SnCdTlKTe4(010) slab [I222, no. 23], 4.2 Å film; r2SCAN+SOC; surface formation energy: 0.21 J/m²
Co3Ir2 [I4/mmm, no. 139], Fe replacing Ir, 1 in 10; r²SCAN (remark: doubtful: it relaxed to a cell whose proportions differ from the given one's by over 8%); mean density of states in a window of roughly ±0.4 eV centred on EF: 1.050 states/eV per atom; spin polarization ratio near the Fermi energy: -42.30 %; net spin magnetisation per cell: 35.66 μB; highest spin magnetic moment among all atomic sites: 3.248 μB
Mo2W2S2Te5Se [Cm, no. 8]; rev-vdW-DF2; atomic volume: 23.5 A^3/atom
Ta6PdRhPt4 [I4/mmm]; LAK (remark: doubtful: it includes the strain energy of another functional's geometry); formation enthalpy: -0.52 eV/atom
NiCo3Ir [R3m, no. 160]; PBEsol; atomic volume: 11.4 A^3/atom
As9Se2S4 [P-1, no. 2]; MS-B86bl; mean density of states in a window of roughly ±0.4 eV centred on EF: 0.385 states/eV per atom
Cu2PtCo [P4mm, no. 99], Al replacing Pt, 1 in 8; r²SCAN; substitutional energy: -1.18 eV
Ti4ZnN2 [Cmcm], neutral Zn-on-Ti antisite (14-fold site), 42-atom cell; LDA; mean density of states in a window of roughly ±0.4 eV centred on EF: 0.498 states/eV per atom
Pd12W [Im-3, no. 204], Co replacing Pd, 1 in 24; r²SCAN; mean density of states in a window of roughly ±0.4 eV centred on EF: 0.920 states/eV per atom; spin polarization ratio near the Fermi energy: -7.22 %; net spin magnetisation per cell: 2.94 μB; highest spin magnetic moment among all atomic sites: 2.325 μB
In3Al2P3As2 [Imm2], (100) surface, 8.2 Å film; HSE06; surface formation energy: 0.68 J/m²
CoZr3Ge2(001) slab [Pnma, no. 62], 10.4 Å film; LDA; mean density of states in a window of roughly ±0.2 eV centred on EF: 0.864 states/eV per atom
CuNi3O [Pm-3m, no. 221], neutral O vacancy, 40-atom cell; HSE06; net spin magnetisation per cell: 11.97 μB; highest spin magnetic moment among all atomic sites: 0.827 μB
yttrium hypocarbide (Y2C) [Fd-3m, no. 227], (001) surface plane, 12.8 Å film; r²SCAN; surface formation energy: 0.91 J/m²
AuCs2H5(100) slab [I4mm, no. 107], 15.5 Å film; HSEsol (remark: doubtful: it includes the strain energy of another functional's geometry); surface formation energy: 0.15 J/m²
Ga5YLa4(101) slab [P4/mmm, no. 123], 10.8 Å film; PBEsol; surface formation energy: 1.24 J/m²
Mo2WGe6(010) slab [Fmmm, no. 69], 8.2 Å film; r²SCAN; surface formation energy: 1.54 J/m²
Rh3Ir4Fe(010) slab [C2/m, no. 12], 6.7 Å film; r²SCAN; electron work function: 4.62 eV
Zn4Sc2MgCa(10-10) slab [R-3m, no. 166], 4.1 Å film; r2SCAN+rVV10; electron work function: 3.29 eV
Cu3K2Ge5O14 [P-1, no. 2]; r²SCAN; formation enthalpy: -1.60 eV/atom
In3Ni2 [P-3m1, no. 164]; HSE03; mean density of states in a window of roughly ±0.4 eV centred on EF: 0.286 states/eV per atom
Heusler MnCo2Si [Fm-3m], Ge substituting for Co, 1 in 16; HSE06 (remark: doubtful: it includes the strain energy of another functional's geometry); substitutional energy: 0.78 eV
NbTa11(010) slab [Cmmm, no. 65], 7.0 Å film; rev-vdW-DF2 (remark: doubtful: it includes the strain energy of another functional's geometry); surface formation energy: 2.71 J/m²
LiCs2PO4 [Cmc21, no. 36], neutral interstitial H, 32-atom cell; r2SCAN+rVV10 (remark: doubtful: the cell's symmetry or starting geometry may have kept it from a lower structure); highest spin magnetic moment among all atomic sites: 0.064 μB
Ca2GeS4(001) slab [Fddd, no. 70], 7.5 Å film; r²SCAN; surface formation energy: 0.43 J/m²